* HfSSe (space group P3m1, trigonal): r2SCAN+rVV10 computed band gap Eg 1.03 eV
* MnAs2O4 (space group P4_2/mbc, tetragonal): DFT (LDA) (remark: not the ground state) computed band gap Eg 0.33 eV
* GaMnSe2Cl (space group P2/m, monoclinic): MS2 (remark: not the ground state) computed band gap Eg 0.00 eV
* CuSbS2O8 (space group Pm, monoclinic): DFT-PBEsol (remark: doubtful: the gap is so narrow that the bands may be crossed or inverted) computed band gap Eg 0.13 eV